Task: estimate the rev-vdW-DF2 result for C2H5 on C6H6/Mo(110) at a precoverage of 1.7 C6H6/nm² (simulation cell of 1.75 nm² in the surface plane) (remark: this method missed its lab check on clean surfaces).
Answer: formation energy relative to CH4(g) and H2(g) 0.57 eV

Q: What does DFT (r2SCAN) give for Mg substituting for Al near the a-Al2O3/a-InGaZnO4 interface (0.5 Å into the amorphous Al2O3 from interface 2, at a site bonded to 4 O, Fermi level at the VBM of amorphous InGaZnO4, against hcp Mg and fcc Al) (remark: one site in one model; not checked against measurements)?
A: The formation energy of the defect with charge q = -1 is 3.85 eV.

Q: What does optB88-vdW//rev-vdW-DF2 give for SiH3 adsorbed on Si-terminated NbSi2(10-12) precovered with 6.5 Br per nm² (1.53 nm² cell) (remark: the same calculation in rev-vdW-DF2 missed its lab check on clean surfaces; the surface itself rearranges)?
A: The formation energy relative to SiH4(g) and H2(g) is -0.12 eV and the ΔΔE_ads vs. clean surface (positive = weaker binding) is 0.73 eV.

Task: estimate the HISS result for O-vacancy defect near the interface of an amorphous La2O3 film on amorphous SiO2 (depth 1.5 Å from interface 2 into amorphous La2O3, site bonded to 4 La, EF at VBM(a-La2O3), relative to gas-phase O2 molecules) (remark: one site in one model; the defect moves or rebonds away from this site; not converged with the cell's size; not checked against measurements).
Answer: formation energy of the defect with charge q = -1 10.87 eV

Q: What does rev-vdW-DF2 give for TiCpCl adsorbed on Si/Ti-terminated Ti5Si3(0001) (remark: this method missed its lab check; the program warned about an electronic state)?
A: The ΔE_form (ref. Ti(s), CH4(g), HCl(g), H2(g)) is 1.00 eV.

Task: estimate the optB88-vdW//rev-vdW-DF2 result for atomic H coadsorbed with a pre-existing I adlayer (5.7 atoms nm⁻²) on Al-terminated Al3Ta(110) (simulation cell of 1.4 nm² in the surface plane) (remark: the same calculation in rev-vdW-DF2 missed its lab check on clean surfaces).
Answer: ΔE_form, H2(g) reference -0.41 eV and ΔΔE_ads vs. clean surface (positive = weaker binding) -0.46 eV

Q: What does HISS give for a Ge vacancy near the interface of SiO2 on Si0.75Ge0.25(110) strained to Si (6.8 Å into the Si0.75Ge0.25 from interface 1, at a site bonded to 1 Ge + 3 Si, Fermi level at the VBM of Si0.75Ge0.25, against Ge) (remark: one site in one model; the defect moves or rebonds away from this site; not checked against measurements)?
A: The formation energy of the defect with charge q = -3 is 7.39 eV.

Q: What does HISS give for interstitial Na near the Si(001)/Si4O5N2 interface (1.4 Å into the amorphous Si4O5N2 from interface 2, bonded to 6 O at charge +1, Fermi level at the VBM of Si, against bcc Na) (remark: one site in one model; a hybrid's energy for a metal is a doubtful reference; not checked against measurements)?
A: The formation energy of the defect with charge q = +1 is -1.15 eV.

Task: estimate the rev-vdW-DF2 result for Rh(C2H4)2Cp adsorbed on Rh(211) precovered with 7.3 CO per nm² (simulation cell of 1.78 nm² in the surface plane) (remark: this method missed its lab check on clean surfaces).
Answer: formation energy (against Rh(C2H4)2Cp(g)) -1.56 eV and ΔΔE_ads vs. clean surface (positive = weaker binding) 1.41 eV

Q: What does HISS give for Li interstitial near the SiO2/Si3N4 interface (3.2 Å into the amorphous SiO2 from interface 2, bonded to 3 O at charge +1, Fermi level at the VBM of amorphous Si3N4, against bcc Li) (remark: one site in one model; a hybrid's energy for a metal is a doubtful reference; not checked against measurements)?
A: The formation energy of the defect with charge q = +1 is -3.93 eV.

Q: What does rev-vdW-DF2 give for SiH3SiH2SiH2 on Si-terminated CoSi2(111) with a preadsorbed CO density of 3.6 × 10¹⁴ cm⁻² (simulation cell of 1.12 nm² in the surface plane) (remark: this method missed its lab check on clean surfaces)?
A: The formation energy relative to SiH4(g) and H2(g) is -0.78 eV.

Task: estimate the hybrid DFT (HSE06) result for Zn substituting for Hf near the a-HfO2/a-InGaZnO4 interface (0.5 Å into amorphous HfO2 from interface 2, site bonded to 8 O, EF at the VBM of amorphous InGaZnO4, vs hcp Zn and hcp Hf) (remark: one site in one model; a hybrid's energy for a metal is a doubtful reference; not checked against measurements).
Answer: formation energy of the defect with charge q = -1 11.31 eV and formation energy of the defect with charge q = -2 13.09 eV

Task: estimate the hybrid DFT (HSE06) result for interstitial H near the Si(001)/HfO2 interface (0.2 Å into the Si from interface 1, the upper (001) face of Si against HfO2, bonded to 1 O at charge +1, bonded to 2 Hf at charge -1, Fermi level at the VBM of Si, against H2 molecules) (remark: one site in one model; its rebonding leaves an atom further out short of a bond; not checked against measurements).
Answer: formation energy of the defect with charge q = 0 1.53 eV

Task: estimate the hybrid DFT (HSE06) result for interstitial Zn near the interface of amorphous SiO2 on amorphous InGaZnO4 (model 2) (0.7 Å into the amorphous SiO2 from interface 1, bonded to 4 O at charge +2, bonded to 4 O at charge 0, Fermi level at the VBM of amorphous InGaZnO4, against hcp Zn) (remark: one site in one model; includes a wider rearrangement of the stack; a hybrid's energy for a metal is a doubtful reference; not checked against measurements).
Answer: formation energy of the defect with charge q = +2 -5.44 eV and formation energy of the defect with charge q = 0 -0.14 eV

Q: What does RPBE//rev-vdW-DF2 give for the C2/CoAl(110) adsorption system (Al/Co-terminated, 6.6 AlCl/nm² preadsorbed) (simulation cell of 0.91 nm² in the surface plane) (remark: the same calculation in rev-vdW-DF2 missed its lab check on clean surfaces)?
A: The formation energy relative to CH4(g) and H2(g) is 4.42 eV.

Q: What does rev-vdW-DF2 give for HCOO on CO/Ir(111) at a precoverage of 7.8 CO/nm² (simulation cell of 1.03 nm² in the surface plane) (remark: this method missed its lab check on clean surfaces)?
A: The energy of formation from H2O(g), CH4(g) and H2(g) is 1.32 eV and the ΔΔE_ads vs. clean surface (positive = weaker binding) is 0.21 eV.

Task: estimate the hybrid DFT (HSE06) result for interstitial O in amorphous InGaZnO4 of low density (5.53 g/cm³) (at a site where it rests at charge 0 as a peroxide ion, with O bonded to Zn at 2.00 Å, Ga at 2.05 Å, In at 2.38 Å, and O bonded to Zn at 1.97 Å, Zn at 2.11 Å, Fermi level at the conduction band minimum, against ½O2) (remark: a learned potential made the glass; not checked against measurements, and a related check on crystals missed; a single hole may be bound too weakly; one site in one model; includes a lasting rearrangement of the glass).
Answer: formation energy at charge -1 -0.07 eV

Q: What does RPBE//rev-vdW-DF2 give for adsorbed SiH3SiHSiH3 on iPr-amd-precovered (1.3 nm⁻²) Co/Si-terminated CoSi(100) (1.56 nm² cell, iPr-amd: N,N'-diisopropylacetamidinate) (remark: the same calculation in rev-vdW-DF2 missed its lab check on clean surfaces)?
A: The formation energy relative to SiH4(g) and H2(g) is -0.60 eV.

Task: estimate the RPBE//rev-vdW-DF2 result for Mo(PF3)3 adsorbed on Si-terminated Mo5Si3(110) (remark: the same calculation in rev-vdW-DF2 missed its lab check).
Answer: ΔE_form (ref. Mo(s), HF(g), PH3(g), H2(g)) -4.26 eV

Q: What does RPBE//rev-vdW-DF2 give for Ru(CO) adsorbed on Ru/Si-terminated CsCl-type RuSi(110) precovered with 8.2 SiCl per nm² (0.97 nm² cell) (remark: the same calculation in rev-vdW-DF2 missed its lab check on clean surfaces; the layer rearranges into a higher form than its reference, and a lower one may exist; the layer has a lower arrangement that the search missed; the search may have missed a lower arrangement of the layer; the layer is metastable)?
A: The ΔE_form (ref. Ru(s), CH4(g), H2O(g), H2(g)) is -0.36 eV and the ΔΔE_ads vs. clean surface (positive = weaker binding) is -3.02 eV.

Q: What does hybrid DFT (HSE06) give for O interstitial near the amorphous ZrO2/amorphous Al2O3 interface (1.2 Å into the amorphous Al2O3 from interface 2, bonded to 1 Al + 1 O + 1 Zr at charge 0, bonded to 2 Al + 1 Zr at charge -2, Fermi level at the VBM of amorphous ZrO2, against O2 molecules) (remark: one site in one model; not checked against measurements)?
A: The formation energy of the defect with charge q = 0 is 0.60 eV and the formation energy of the defect with charge q = -1 is 3.20 eV.

Q: What does DFT (r2SCAN) give for an O vacancy near the HfO2/SiO2/Si0.75Ge0.25(001) interface (Si0.75Ge0.25 strained to Si) (2.8 Å into the amorphous SiO2 from interface 1, the upper (001) face of Si0.75Ge0.25 against SiO2, at a site bonded to 2 Si, Fermi level at the VBM of Si0.75Ge0.25, against O2 molecules) (remark: one site in one model; not checked against measurements)?
A: The formation energy of the defect with charge q = 0 is 6.33 eV.

Task: estimate the hybrid DFT (HSE06) result for interstitial C near the SiO2/4H-SiC interfaces on both polar faces (model 3) (0.9 Å into the amorphous SiO2 from interface 1, the Si face, (0001), of 4H-SiC against SiO2, bonded to 1 C + 1 H at charge +2, bonded to 1 C + 1 H + 1 Si at charge -2, Fermi level at the VBM of 4H-SiC, against graphite) (remark: one site in one model; the defect moves or rebonds away from this site; not checked against measurements).
Answer: formation energy of the defect with charge q = +2 -0.07 eV, formation energy of the defect with charge q = +1 0.34 eV, formation energy of the defect with charge q = 0 1.33 eV, formation energy of the defect with charge q = -1 4.80 eV and formation energy of the defect with charge q = -2 8.61 eV

Task: estimate the RPBE//rev-vdW-DF2 result for Al(iPr-amd) adsorbed on Al-terminated NiAl(100) (iPr-amd: N,N'-diisopropylacetamidinate) (remark: the same calculation in rev-vdW-DF2 missed its lab check).
Answer: ΔE_form (ref. Al(s), CH4(g), NH3(g), H2(g)) 7.82 eV

Task: estimate the HSE06 (relaxed in HSE06) result for F on O's site in amorphous Ga-Zn oxide (Ga:Zn = 5:1) (at an O site originally bonded to Ga at 1.84 Å, Ga at 1.88 Å, Ga at 1.90 Å, Fermi level at the conduction band minimum, against ½F2 and ½O2) (remark: a learned potential made the glass; not checked against measurements; one site in one model).
Answer: formation energy at charge +1 0.29 eV

Task: estimate the HISS result for an Al vacancy near the Si3N4/polar-Al0.25Ga0.75N interfaces (5.8 Å into the Al0.25Ga0.75N from interface 1, the metal face, (0001), of Al0.25Ga0.75N against Si3N4, at a site bonded to 4 N, Fermi level at the VBM of Al0.25Ga0.75N, against fcc Al) (remark: one site in one model; the defect moves or rebonds away from this site; a hybrid's energy for a metal is a doubtful reference; not checked against measurements).
Answer: formation energy of the defect with charge q = +4 5.48 eV, formation energy of the defect with charge q = +3 6.00 eV, formation energy of the defect with charge q = +2 7.76 eV and formation energy of the defect with charge q = +1 9.13 eV

Q: What does rev-vdW-DF2 give for CH2 on CH2CHCHCH2/Ru(0001) at a precoverage of 2.0 CH2CHCHCH2/nm² (simulation cell of 1.02 nm² in the surface plane) (remark: this method missed its lab check on clean surfaces)?
A: The formation energy relative to CH4(g) and H2(g) is 0.55 eV and the ΔΔE_ads vs. clean surface (positive = weaker binding) is 0.14 eV.

Q: What does DD-PBE0 give for interstitial F in amorphous Ga-Zn oxide (Ga:Zn = 1:2) (at a site where it rests at charge -1 as a fluoride ion, with F bonded to Ga at 1.92 Å, Zn at 2.25 Å, Zn at 2.31 Å, Fermi level at the conduction band minimum, against ½F2) (remark: a learned potential made the glass; not checked against measurements; one site in one model; includes a lasting rearrangement of the glass)?
A: The formation energy at charge -1 is -3.66 eV.

Task: estimate the RPBE//rev-vdW-DF2 result for SiCl3 on Ni-terminated δ-Ni2Si(100) (b < a < c setting) with 5.7 SiCl nm⁻² preadsorbed (simulation cell of 1.05 nm² in the surface plane) (remark: the same calculation in rev-vdW-DF2 missed its lab check on clean surfaces; the layer rearranges into a higher form than its reference, and a lower one may exist).
Answer: energy of formation from HCl(g), SiH4(g) and H2(g) -0.95 eV and ΔΔE_ads vs. clean surface (positive = weaker binding) 1.86 eV

Task: estimate the rev-vdW-DF2 result for Al(dmap)(CH3) adsorbed on Al/Cu-terminated θ-CuAl2(101) (dmap: 1-dimethylamino-2-propoxide) (remark: this method missed its lab check).
Answer: formation energy w.r.t. Al(s) + CH4(g) + H2O(g) + NH3(g) + H2(g) 2.11 eV

Q: What does HSE06 (relaxed in HSE06) give for chlorine interstitial defect in a-In-Ga-O, In/Ga = 1/5 (mean over sites, EF = Ec, versus ½Cl2) (remark: a learned potential made the glass; not checked against measurements)?
A: The formation energy at charge -1 is -0.89 eV.

Q: What does RPBE//rev-vdW-DF2 give for Ru(CH3C(CH2)CH3)Cl3 adsorbed on the Al/Ru-terminated RuAl(110) surface (remark: the same calculation in rev-vdW-DF2 missed its lab check)?
A: The ΔE_form (ref. Ru(s), CH4(g), HCl(g), H2(g)) is 2.56 eV.